Computed values

HoNiC2 (Amm2)
functional: r2SCAN, for the best-conducting or the mean polarisation
ħω at interband Im ε = 1 (best-conducting or mean polarization): 0.43 eV

Li4F3 (R-3m)
functional: r2SCAN+rVV10, for the best-conducting or the mean polarisation
ħω at interband Im ε = 1 (best-conducting or mean polarization): 11.26 eV
lowest plasmon resonance energy (max-conductivity or avg. polarization): 3.06 eV

Cs3In2Sb2 (Immm)
functional: r2SCAN+rVV10, for the best-conducting or the mean polarisation
ħω at interband Im ε = 1 (best-conducting or mean polarization): 1.38 eV
lowest plasmon resonance energy (max-conductivity or avg. polarization): 0.61 eV

tetragonal indium monotelluride (I4/mcm)
functional: r2SCAN+rVV10, for the best-conducting or the mean polarisation
ħω at interband Im ε = 1 (best-conducting or mean polarization): 1.10 eV

CaCuP (P63/mmc), wavelength: 827, thickness: 10
functional: r2SCAN, for the best-conducting or the mean polarisation
ħω at interband Im ε = 1 (best-conducting or mean polarization): 1.80 eV

hafnium nitride (P63/mmc)
functional: r2SCAN, for the best-conducting or the mean polarisation
ħω at interband Im ε = 1 (best-conducting or mean polarization): 0.35 eV